Relaxed structures from a DFT study of perovskite SrZrO3 with 1 Ga for Zr and 1 Ta for Zr in 8 formula units; lowest arrangement found, stress-free

They can include metastable forms, forms that only their symmetry keeps from distorting, and reference structures, such as a clean host or a free molecule. Many lattices were held, and may come from another functional. Learned potentials proposed many of the starting structures, and made any amorphous part.

A crystal, started in the perovskite structure (GaSr8TaZr6O24), relaxed in PBEsol with the lattice free:
{"group": "P-1", "cell": {"a": 8.098, "b": 8.105, "c": 8.123, "alpha": 90.01, "beta": 90.03, "gamma": 90.25}, "sites": [["Ga", "1a", 0, 0, 0], ["O", "2i", 0.0194, 0.0256, 0.7415], ["O", "2i", 0.0231, 0.7558, 0.9776], ["O", "2i", 0.0362, 0.7573, 0.5243], ["O", "2i", 0.0537, 0.515, 0.2511], ["O", "2i", 0.2426, 0.0376, 0.4747], ["O", "2i", 0.244, 0.0239, 0.0241], ["O", "2i", 0.2485, 0.4662, 0.5506], ["O", "2i", 0.2499, 0.4763, 0.9508], ["O", "2i", 0.4626, 0.7513, 0.4516], ["O", "2i", 0.4654, 0.4436, 0.2499], ["O", "2i", 0.468, 0.959, 0.7489], ["O", "2i", 0.4744, 0.7501, 0.0487], ["Sr", "2i", 0.2302, 0.2479, 0.2405], ["Sr", "2i", 0.2331, 0.7693, 0.2401], ["Sr", "2i", 0.255, 0.7371, 0.7558], ["Sr", "2i", 0.2599, 0.2331, 0.7572], ["Ta", "1b", 0, 0, 0.5], ["Zr", "1c", 0, 0.5, 0], ["Zr", "1d", 0.5, 0, 0], ["Zr", "1e", 0.5, 0.5, 0], ["Zr", "1f", 0.5, 0, 0.5], ["Zr", "1g", 0, 0.5, 0.5], ["Zr", "1h", 0.5, 0.5, 0.5]]}

A crystal, started in the perovskite structure (GaSr8TaZr6O24), relaxed in r2SCAN+rVV10 with the lattice free:
{"group": "P-1", "cell": {"a": 8.113, "b": 8.119, "c": 8.138, "alpha": 89.96, "beta": 90.0, "gamma": 89.91}, "sites": [["Ga", "1f", 0.5, 0, 0.5], ["O", "2i", 0.021, 0.7502, 0.451], ["O", "2i", 0.0261, 0.9569, 0.7511], ["O", "2i", 0.036, 0.4451, 0.2501], ["O", "2i", 0.0375, 0.7515, 0.0477], ["O", "2i", 0.2502, 0.4813, 0.549], ["O", "2i", 0.2516, 0.4667, 0.9496], ["O", "2i", 0.2567, 0.0193, 0.4801], ["O", "2i", 0.2578, 0.0375, 0.0207], ["O", "2i", 0.4474, 0.5126, 0.2489], ["O", "2i", 0.4638, 0.7578, 0.9796], ["O", "2i", 0.4817, 0.7566, 0.5185], ["O", "2i", 0.4836, 0.0208, 0.7582], ["Sr", "2i", 0.2443, 0.2341, 0.7417], ["Sr", "2i", 0.247, 0.7405, 0.744], ["Sr", "2i", 0.2654, 0.7666, 0.2604], ["Sr", "2i", 0.2679, 0.2451, 0.2597], ["Ta", "1d", 0.5, 0, 0], ["Zr", "1a", 0, 0, 0], ["Zr", "1b", 0, 0, 0.5], ["Zr", "1c", 0, 0.5, 0], ["Zr", "1e", 0.5, 0.5, 0], ["Zr", "1g", 0, 0.5, 0.5], ["Zr", "1h", 0.5, 0.5, 0.5]]}

A crystal, started in the perovskite structure (GaSr8TaZr6O24), relaxed in LDA with the lattice free:
{"group": "P-1", "cell": {"a": 8.028, "b": 8.037, "c": 8.049, "alpha": 90.02, "beta": 90.02, "gamma": 90.26}, "sites": [["Ga", "1a", 0, 0, 0], ["O", "2i", 0.0197, 0.0256, 0.7425], ["O", "2i", 0.024, 0.7562, 0.9773], ["O", "2i", 0.0382, 0.7572, 0.5245], ["O", "2i", 0.0562, 0.5148, 0.251], ["O", "2i", 0.2428, 0.0396, 0.4741], ["O", "2i", 0.2436, 0.0246, 0.0246], ["O", "2i", 0.2485, 0.4647, 0.5527], ["O", "2i", 0.2499, 0.4752, 0.9487], ["O", "2i", 0.4609, 0.7513, 0.4496], ["O", "2i", 0.4649, 0.4409, 0.2499], ["O", "2i", 0.4668, 0.9576, 0.7489], ["O", "2i", 0.4734, 0.7501, 0.0508], ["Sr", "2i", 0.2292, 0.2478, 0.2403], ["Sr", "2i", 0.2318, 0.7704, 0.2399], ["Sr", "2i", 0.2552, 0.7359, 0.7557], ["Sr", "2i", 0.261, 0.2317, 0.7573], ["Ta", "1b", 0, 0, 0.5], ["Zr", "1c", 0, 0.5, 0], ["Zr", "1d", 0.5, 0, 0], ["Zr", "1e", 0.5, 0.5, 0], ["Zr", "1f", 0.5, 0, 0.5], ["Zr", "1g", 0, 0.5, 0.5], ["Zr", "1h", 0.5, 0.5, 0.5]]}
